DFT results

## bare TiN(100) versus amorphous SiO2 with 4.1 OH per nm², initial uptake of ZrCl4 after the inhibitor butanethiol (100 Pa; a full layer wherever it stays), precursor at 10 Pa
transition-state theory on rev-vdW-DF2//r2SCAN+rVV10 (no better than guessing on published processes) results
remark: this method missed its lab check on sticking probabilities; first steps on ideal surfaces, not a film's selectivity; one patch of a glass that a learned potential made; the limits are for a further step that takes 1 s or no time; the slab has a lower form; this approach missed its lab check on selectivity; uptake on TiN(100) is rough
lower bound on log₁₀(r_TiN(100)/r_SiO₂) at 150 °C: -39.0
lower bound on log₁₀(r_TiN(100)/r_SiO₂) at 250 °C: -31.9
lower bound on log₁₀(r_TiN(100)/r_SiO₂) at 350 °C: -26.8
upper limit of the base-10 logarithm of the uptake rate on TiN(100) relative to SiO₂ at 150 °C: -36.9
upper limit of the base-10 logarithm of the uptake rate on TiN(100) relative to SiO₂ at 250 °C: -30.3
upper limit of the base-10 logarithm of the uptake rate on TiN(100) relative to SiO₂ at 350 °C: -25.4